compound & system & method & remark & result \\
\hline
amorphous InGaZnO4 (cooled at 270 K/ps) & Ga atom (bonded to 4 O; to 5 O without the defect; 3.66 Å from the defect) at an O vacancy (charge +2; the missing O was bonded to 1 In and 2 Zn; nearest metals Zn at 1.9 Å, Zn at 2.3 Å, In at 2.4 Å, Zn at 3.3 Å and In at 3.3 Å) & HSE06 on r2SCAN geometries & such values missed their lab check; a learned potential made the glass & gallium-71 quadrupolar coupling C_Q 28.7 MHz \\
amorphous In-Ga oxide (In:Ga = 1:5) & Ga atom (bonded to 6 O at 1.93 to 2.06 Å), defect-free, quenched sample 2 & HSE06 on r2SCAN geometries & such values missed their lab check; a learned potential made the glass & gallium-71 quadrupolar coupling C_Q -4.4 MHz \\
amorphous indium gallium zinc oxide with an atomic ratio of In:Ga:Zn = 4:2:3 & Ga atom (bonded to 4 O; 3.65 Å from the defect) at an O vacancy holding one H (charge -1; as H on metal; the missing O was bonded to 2 In and 1 Ga; nearest metals Ga at 1.7 Å, In at 2.1 Å, Zn at 2.7 Å, In at 3.4 Å and Zn at 3.5 Å) & HSE06 on r2SCAN geometries & such values missed their lab check; a learned potential made the glass; it may ionize in a larger cell; metals trap two of the electrons, and in HSE06 such forms are almost never as stable as charge +1; includes a lasting rearrangement of the glass & gallium-71 quadrupolar coupling C_Q 16.2 MHz \\
amorphous indium gallium zinc oxide with an atomic ratio of In:Ga:Zn = 1:3:2 & Ga atom (bonded to 4 O; 3.72 Å from the defect) at an O vacancy holding one H (charge -1; as H on metal; the missing O was bonded to 2 In and 1 Ga; nearest metals Ga at 1.8 Å, In at 1.8 Å, In at 2.0 Å, Ga at 3.2 Å and Ga at 3.2 Å) & LAK on r2SCAN geometries & such values missed their lab check; a learned potential made the glass; it may ionize in a larger cell; metals trap two of the electrons, and in HSE06 such forms are almost never as stable as charge +1 & gallium-71 quadrupolar coupling C_Q -14.1 MHz \\
a-InGaO (In:Ga = 2:1) & Ga atom (bonded to 5 O at 1.93 to 2.00 Å), pristine structure from quench run 2 & HSE06 on r2SCAN geometries & such values missed their lab check; a learned potential made the glass & gallium-71 quadrupolar coupling C_Q 15.8 MHz \\
amorphous indium gallium zinc oxide with an atomic ratio of In:Ga:Zn = 3:1:2 & Ga atom (bonded to 4 O; 2.53 Å from the defect) at an O vacancy holding one H (charge -1; as H on metal; the missing O was bonded to 3 In; nearest metals In at 1.5 Å, In at 2.2 Å, Ga at 2.5 Å, In at 2.7 Å and In at 3.5 Å) & r2SCAN & such values missed their lab check; a learned potential made the glass; it may ionize in a larger cell; metals trap two of the electrons, and in HSE06 such forms are almost never as stable as charge +1; includes a lasting rearrangement of the glass & gallium-71 quadrupolar coupling C_Q 27.8 MHz; EFG asymmetry parameter η 0.61 \\
a-GaZnO (Ga:Zn = 5:1) & Ga atom (bonded to 4 O at 1.82 to 1.86 Å) (the 3rd highest in coupling of 3 such), pristine structure from quench run 1 & r2SCAN with semicore states & such values missed their lab check; a learned potential made the glass & gallium-71 quadrupolar coupling C_Q -9.2 MHz \\
amorphous indium gallium zinc oxide with an atomic ratio of In:Ga:Zn = 1:4:1 & Ga atom (bonded to 5 O; to 6 O without the defect; 3.82 Å from the defect) at an O vacancy holding one H (charge -1; as H on metal; the missing O was bonded to 3 Ga; nearest metals Ga at 1.8 Å, Ga at 2.0 Å, Ga at 2.3 Å, In at 2.8 Å and Ga at 2.9 Å) & r2SCAN & such values missed their lab check; a learned potential made the glass; metals trap two of the electrons, and in HSE06 such forms are almost never as stable as charge +1; includes a lasting rearrangement of the glass & gallium-71 quadrupolar coupling C_Q 10.0 MHz; EFG asymmetry parameter η 0.89 \\